DFT results

the reaction PH2* → PH* + H* on Ru(0001) was studied in r2SCAN+rVV10//rev-vdW-DF2 (remark: the same calculation in rev-vdW-DF2 missed its lab check; the saddle is mainly another motion than the bond's breaking), where its activation energy from the adsorbed reactant equals 0.23 eV. Ru on Zn's site in wurtzite ZnO [P63mc] (charge +3, spin 1/2, about Cs symmetry, nucleus: Ru with 5 O at 1.77 to 2.08 Å, part of the defect and with the most spin) was studied in DD-PBE0 on HSE06 geometries (remark: not checked against measurements), where its ¹⁰¹Ru quadrupole coupling constant CQ equals -286 MHz. bond cleavage in isolated Ga(GeH3)Cl2⁻ giving GaCl2 + GeH3⁻ was studied in ωB97M-V//ωB97X-D3(BJ) (remark: not checked against measurements), where its energy change on dissociation at 0 K equals 2.69 eV. the gas-phase reaction of Ir(acac)(CO)2 with SiH2Cl2 to give IrCl(CO)2 and SiH2ClOC(CH3)(CHC(CH3)(O)) by ligand exchange (acac: acetylacetonate) was studied in PBE0-D3(BJ)//ωB97X-D3(BJ) (remark: not checked against measurements), where its enthalpy of the singlet transition state for step 1 of 2 relative to the separated reactants at 298 K equals 81.0 kJ/mol. the gas-phase reaction SbMe2(SiMe3) → SbMe2 + SiMe3 was studied in a collision-limit estimate on r2SCAN-D4//PBE0-D3(BJ) (remark: not checked against measurements), where its log10(k∞,max/s⁻¹) at 200 °C equals -7.1, its log10(k∞,max/s⁻¹) at 300 °C equals -2.6 and its log10(k∞,max/s⁻¹) at 400 °C equals 0.5. Within r2SCAN with a full core hole, the mean spectrum of 8 random O atoms in amorphous In-Ga-Zn-O (In:Ga:Zn = 1:3:2) (defect-free, quenched sample 3, 1 eV broadening, energy scale calibrated to ZnO's measured peak) (remark: such values missed their lab check; a learned potential made the glass) is found to have an O K-edge absorption threshold (taken at a cross-section of 0.25 Mb) of 532.02 eV, an intensity-weighted mean energy of the O K-edge absorption (528–548 eV) of 538.59 eV, an E_peak (O K-edge XAS, peak 1 of 3) of 534.4 eV, an O K-edge photoabsorption peak location (no. 2 of 3) of 537.7 eV and a position of the 3rd of 3 oxygen K-edge X-ray absorption peaks of 540.5 eV. N-doped amorphous Ga-Zn-O (one N_O, Ga:Zn = 5:1) (at an O site originally bonded to Ga at 1.81 Å, Ga at 1.87 Å, Ga at 1.96 Å) was studied in HISS (remark: a learned potential made the glass; not checked against measurements, and a related check on crystals missed; a single hole may be bound too weakly; one site in one model), where its U_eff equals 0.40 eV. Within r2SCAN with HSE06 band edges, a rhenium dopant on a zirconium site in monoclinic ZrO2 [P21/c] is found to have a maximum stable charge state of 3 e and a lowest value of q among the stable charge states of -1 e. A C atom (bonded to H and 2 N; C-N 1.31 to 1.37 Å) of intact adsorbed 1,2,4-triazole on dehydrated a-SiO2 surface carrying free OH groups (1.4 per nm²) alongside strained, exposed Si atoms (coverage 0.69 per nm²) was studied in r2SCAN on r2SCAN+rVV10 geometries (remark: one small patch, and a learned potential made the glass; the surface is metastable, as it has a lower form), where its initial-state Bader charge of C (no core hole) equals 1.08 e, its Bader charge on core-ionised C, counting the hole's positive charge equals -0.17 e and its adsorbate Bader electron gain in the core-hole state (overstates charge transfer) equals 0.12. The reaction C4H9S* + H* → BuSH at a full inhibitor layer of butanethiol (bound by BuSH + OH* → C4H9S* + H2O; 2.7 per nm²) on amorphous TiO2 with 4.1 OH per nm² (1.46 nm² cell) was studied in optB88-vdW//r2SCAN+rVV10 (remark: r2SCAN+rVV10 missed its lab check on layers' densities and losses; one patch of a glass that a learned potential made; the reference surface relaxed to a lower form), where its reaction energy before product desorption equals -0.26 eV, its reaction energy with products at infinite separation equals 0.85 eV and its product desorption energy equals 1.11 eV. the gas-phase reaction Sn(OiPr)4 + H2O → Sn(OH)(OiPr)3 + iPrOH was studied in ωB97M-V//PBE0-D3(BJ) (remark: not checked against measurements), where its enthalpy of reaction at 298 K equals 8.8 kJ/mol, its ΔGr at 298 K and 1 bar equals -9 kJ/mol, its ΔGr at 500 K and 1 bar equals -23 kJ/mol and its ΔGr at 700 K and 1 bar equals -37 kJ/mol. Within HSE06 hybrid DFT, wurtzite AlN alloyed with Zn and Hf at 8.33% and 8.33% of the cation sites, respectively (stress-free, one quasi-random Al40Zn4Hf4N48 cell) (remark: this method missed its lab check) is found to have a theoretical VBM–CBM gap (counting any defect levels) of 3.77 eV. the gas-phase dissociative ionization e⁻ + SiCl3(OSiMe3) → SiCl3⁺ + OSiMe3 + 2 e⁻ was studied in ωB97M-V//ωB97X-D3(BJ) (remark: not checked against measurements), where its reaction threshold energy from thermochemistry at 0 K equals 13.67 eV. An O atom (bonded to 4 In; 2.80 Å from the defect) at interstitial H (charge -1; as a hydroxyl; nearest metals Ga at 2.4 Å, In at 2.6 Å, In at 2.7 Å, In at 2.8 Å and In at 3.2 Å) in amorphous In-Ga-Zn-O (In:Ga:Zn = 4:1:1) was studied in HSE06 on r2SCAN geometries (remark: such values missed their lab check; a learned potential made the glass; metals trap two of the electrons, and in HSE06 such forms are almost never as stable as charge +1; includes a lasting rearrangement of the glass), where its NQCC C_Q for ¹⁷O equals -2.77 MHz. Within optB88-vdW//rev-vdW-DF2, Al(CH3)3* on RuAl(100) (Al-terminated) with 16.7 F per nm² pre-adsorbed (1.07 nm² cell) (remark: the same calculation in rev-vdW-DF2 missed its lab check on clean surfaces; the surface itself rearranges; an adsorbed state may be short-lived; it binds differently on the clean surface) is found to have a weakening of adsorption relative to the clean surface (positive if weaker) of 0.87 eV. gaseous Ti(NH2)3(NMe2)⁺ (doublet, cation of: triamido(dimethylamido)titanium) was studied in ωB97X-D3(BJ), where its highest Hirshfeld fragment spin population among the amido ligands equals 0.04 and its Hirshfeld spin population on the dimethylamido ligand equals 0.93. Within PBEsol on r2SCAN+rVV10 geometries, a free-standing (011) slab of polar orthorhombic (Pca21) HfO2 with 8 cation layers (polar axis c, with 1 × (O replaced by 2 F) on each face per 37 Å² cell) (remark: not checked against measurements; includes the effect of the field from its faces' net charge; it may have no barrier to the lower form; only metastable) is found to have a surface excess energy per unit area, averaged over the top and bottom surfaces and referenced to the crystal and free HF and H2O at 0 K of 0.546 J/m² and an E − E_ref (ref.: bulk monoclinic P21/c with isolated HF and H2O at 0 K) of 218.2 meV per cation. ScPtIn [P-62m] (r2SCAN structure) was studied in PBEsol + Boltzmann transport with a constant mean free path (remark: not checked against measurements), where its three-axis average of the transverse orbital MR at a field-mean free path product of 100 T nm equals 1.1 %, its three-axis average of the transverse orbital MR at a field-mean free path product of 1000 T nm equals 26 %, its longitudinal orbital MR (three-axis average, field × mean free path = 100 T nm) equals 0.47 % and its longitudinal orbital MR (three-axis average, field × mean free path = 1000 T nm) equals 9.3 %. The reaction MoOF4 → MoF4* + O* at a full inhibitor layer of butanethiol (bound by BuSH → C4H9* + S* + ½ H2; 2.7 per nm²), less one molecule per cell, on clean tungsten (110) surface (1.48 nm² cell, gas at 10 Pa) was studied in transition-state theory on optB88-vdW//r2SCAN+rVV10 (remark: not checked against measurements; with estimated vibrations), where its log10[k(400 °C)/s⁻¹] for the adsorbed precursor state reacting equals 12.4. Within r2SCAN+rVV10, the band of the antisymmetric N-H stretch of hydrogen-bonded NH2 bonded to Si (one mode per cell) at the reacting site after the step N-H* + MoF6 → N-MoF5* + HF on β-Si3N4(0001) surface terminated with 6.0 NH2 and 6.0 NH per nm² (1.5 nm² cell) (remark: such values missed their lab check in r2SCAN+rVV10; the product may have lower forms; rough for a hydrogen-bonded group) is found to have an anharmonic wavenumber estimated from a Morse potential of 3417 cm⁻¹. O on N's site (in the electrode's outer plane; nearest its centre are O at 0.0 Å, Ta at 2.1 Å and Ta at 2.2 Å) in a stack of TaN(001)/monoclinic HfO2(001)/TaN(001) was studied in PBEsol on r2SCAN geometries (remark: atoms' shifts narrowly missed their lab check; one small model of the interface; the stack has a lower, rebuilt form), where its initial-state shift in the 1s binding energy of one nitrogen atom caused by the defect centered 2.9 Å away equals -0.05 eV, its mean defect-induced chemical shift of the nitrogen 1s binding energy (initial state, 2 atoms at 3.0 Å from the defect centre) equals 0.03 eV, its initial-state shift in the 1s binding energy of one oxygen atom caused by the defect centered 3.0 Å away equals 0.10 eV, its mean defect-induced chemical shift of the oxygen 1s binding energy (initial state, 2 atoms at 3.1 Å from the defect centre) equals 0.04 eV, its defect-induced ΔEB(N 1s) (initial state, one atom 3.1 Å from the defect center, lower of 2 distinct values there) equals 0.01 eV and its defect-induced ΔEB(N 1s) (initial state, one atom 3.1 Å from the defect center, higher of 2 distinct values there) equals 0.07 eV. A strontium dopant on an indium site in bixbyite In2O3 [Ia-3] (S6-symmetric In site, charge -1, no free-carrier scattering, 1e20 defects/cm³) was studied in r2SCAN + T-matrix and Boltzmann transport (remark: this method missed its lab check on dopants that give free carriers; the defect's scattering is probably a little low), where its lattice thermal conductivity at 300 K with defect scattering from force-constant changes only equals 11.6 W/(m·K). gaseous H2O (name: water) was studied in ωB97X-D3(BJ), where its O Hirshfeld charge equals -0.34 e and its Hirshfeld net atomic charge on each hydrogen equals 0.17 e. Within rev-vdW-DF2, the band of the Ge-H stretch of GeH bonded to Ge and two Si (one mode per cell) at the reacting site after the step SbH3(g) → SbH2* + H* (at the two atoms of one dimer (bare Ge and bare Ge)) on otherwise H-terminated Si(001)-2×1 (2.4 nm² cell) (remark: the product may have lower forms) is found to have a wave number (harmonic) of 1971 cm⁻¹.